Simulation summary

Compound & Symmetry & System & Theory & Remark & Result \\
\hline
Ge2STe3 & Cm & - & rVV10 & - & frequency of the lowest Γ-point optical mode (negative values denote imaginary frequencies) 45.07 cm⁻¹ \\
cubic SnNi$_{2}$ & Fd-3m, no. 227 & - & BEEF-vdW & without LO-TO splitting & highest optical phonon frequency at Γ 309 cm⁻¹ \\
tetragonal Al$_{4}$PAs$_{3}$ & P-4m2, no. 115 & - & r2SCAN-L & - & volume 22.2 Å3/atom \\
tetragonal Rh$_{2}$ScSi$_{2}$ & I4/mmm, no. 139 & - & HSE06 hybrid DFT & doubtful: it includes the strain energy of another functional's geometry & ΔE$_{f}$ -1.23 eV atom⁻¹ \\
orthorhombic Rh$_{2}$V & Cmcm, no. 63 & - & r2SCAN meta-GGA & - & volume 13.5 Å3/atom \\
rhombohedral In$_{2}$ScLaO$_{6}$ & R-3, no. 148 & - & r2SCAN+rVV10 & - & CBM effective mass 0.41 m_0 \\
2H-SnS$_{2}$ & P-3m1, no. 164 & [0001], [11-20] shear strain component = +1.2% & PET-OMat-S+D3(BJ) (machine-learned potential) & - & strain energy per atom 0.083 meV/atom; shear stress τ 0.104 GPa \\
tetragonal AuCs$_{5}$O$_{2}$S & P4/mmm, no. 123 & - & DFT-LDA & - & elastic stiffness constant C$_{33}$ 65.45 GPa; elastic stiffness constant C$_{44}$ 5.13 GPa; ν$_{H}$ 0.354; polycrystalline P-wave velocity 2.765 km/s; polycrystalline shear wave velocity 1.315 km/s; Debye temperature from elastic wave velocities 136.6 K \\
Cs2Li2OIBr & I4mm & - & DFT (PBEsol) & - & calculated E$_{g}$^dir 1.922 eV \\
tetragonal HgIrCu$_{2}$ & P4/mmm, no. 123 & - & r2SCAN+SOC & - & volume 14.2 Å3/atom \\
hexagonal Ti$_{5}$Mg & P-6m2, no. 187 & P = 5 GPa & EAM (force field) & - & frequency of the lowest Γ-point optical mode (negative values denote imaginary frequencies) 58.85 cm⁻¹ \\
cubic La$_{3}$CdO & Pm-3m, no. 221 & uniaxial strain ∥ [110]: -1% & PET-MAD-S 1.6 (machine-learned potential) & - & frequency of the lowest Γ-point optical mode (negative values denote imaginary frequencies) 58.38 cm⁻¹ \\
hexagonal Pt$_{3}$ZrSi$_{2}$ & P6/mmm, no. 191 & using the ZrCo$_{3}$Si$_{2}$ cell parameters & HSE06 hybrid DFT & without LO-TO splitting & highest optical phonon frequency at Γ 696 cm⁻¹ \\
Na3LiZn2Ge2Se8 & P1 & - & DFT (PBEsol) & doubtful: the cell and its end members may not have kept one structure & mixing enthalpy with respect to Pc Li$_{2}$ZnGeSe$_{4}$ and Pc Na$_{2}$ZnGeSe$_{4}$ 16.37 meV/atom \\
tetragonal Al$_{3}$Co$_{2}$Ir & P4/mmm, no. 123 & - & HSE03 & doubtful & volume 12.2 Å3/atom \\
monoclinic ZnCdMg$_{2}$SeS$_{3}$ & Cm, no. 8 & - & PET-OMAD-S (machine-learned potential) & - & volume 23.0 Å3/atom \\